First-principles data

When CuAlSbI in Pmm2, no. 25 is calculated with HSE06 hybrid DFT, the calculated smallest valence-to-conduction band separation at the same k-point is 0.17 eV, the ρ is 4.73 g/cm^3 and the energy relative to competing phases is 250 meV per atom.
We ran phonons alone in r2SCAN, at 300 K on C15 LaPt$_2$ in Fd-3m, no. 227 and found that its electronic mean free path ℓ at T = 300 K calculated with r²SCAN is 9.7 nm.